Computed values

1. low-density amorphous structure of InGaZnO4 at 4.75 grams per cubic centimetre, O atom (bonded to 2 In and 1 Ga; to 1 In, 1 Ga and 1 Zn without the defect; 3.41 Å from the defect) at an O vacancy holding one H (charge -1; as H on metal; the missing O was bonded to 1 In, 1 Ga and 1 Zn; nearest metals Zn at 1.6 Å, Ga at 2.0 Å, In at 2.5 Å, Ga at 3.2 Å and Zn at 3.7 Å): HSE06 on r2SCAN geometries (remark: such values missed their lab check; a learned potential made the glass; metals trap two of the electrons, and in HSE06 such forms are almost never as stable as charge +1) NQCC C_Q for ¹⁷O 5.35 MHz